We ran LDA+U, by the generalised Bloch theorem on Ni2Ge3O8 (Cmce) and found that its E(lowest collinear) − E(spin spiral) via the generalized Bloch theorem is 0.5 meV per magnetic atom and its pitch length of the magnetic spiral calculated with the generalized Bloch theorem is 17 Å.